Computed values

Within rVV10, C23H12F3NO6Se4 (space group P-1) is found to have a bulk modulus B0 of 14 GPa.
MgCd3Te4 (space group P-43m) was studied in PET-OMat-S (machine-learned potential), where its bulk modulus B0 equals 35 GPa.
BaMgO₂ (space group P4/mmm, #123) was studied in hybrid DFT (HSE06), where its bulk modulus B0 equals 95 GPa.
delafossite AgInO₂ (space group R3̄m, #166) was studied in DFT (r2SCAN), where its bulk modulus B0 equals 126 GPa.
Within PET-OMat-S (machine-learned potential), InNi₂Sn₃ (space group P4₂/mcm, #132) is found to have a bulk modulus B0 of 77 GPa.
Within EAM (force field), CoFe₂Pd (space group I4/mmm, #139) is found to have a bulk modulus B0 of 158 GPa.
Br₆Li₂Pd (space group R3̄, #148) was studied in rev-vdW-DF2, where its bulk modulus B0 equals 18 GPa.
AlBrS (space group P2₁/m, #11) (in the AlSCl lattice) was studied in rev-vdW-DF2, where its bulk modulus B0 equals 28 GPa.
Within SevenNet-0 (machine-learned potential), Sc3PBi2 (space group P-3m1) is found to have a bulk modulus B0 of 71 GPa.
ordered Sr₃Si₀.₅Ge₀.₅O (space group P4/mmm, #123) was studied in SevenNet-l3i5 (machine-learned potential), where its bulk modulus B0 equals 39 GPa.
Within hybrid DFT (HSE06), H₂Mg₃Pb (space group Cmcm, #63) is found to have a bulk modulus B0 of 49 GPa.
Within MACE-MPA-0 (machine-learned potential), Cd2HgZnS4 (space group Pm) is found to have a bulk modulus B0 of 52 GPa.
Within MACE-MPA-0 (machine-learned potential), ordered Sr₀.₅Ca₀.₅NbO₃ (space group P4/mmm, #123) is found to have a bulk modulus B0 of 181 GPa.
CoNb₁₅ (space group Cmmm, #65) was studied in SevenNet-0 (machine-learned potential), where its bulk modulus B0 equals 177 GPa.
Within hybrid DFT (HSE06), CaGe₂PdRh (space group I4̄m2, #119) is found to have a bulk modulus B0 of 104 GPa.
Within DFT (r2SCAN), chalcopyrite AgAlSe₂ is found to have a bulk modulus B0 of 60 GPa.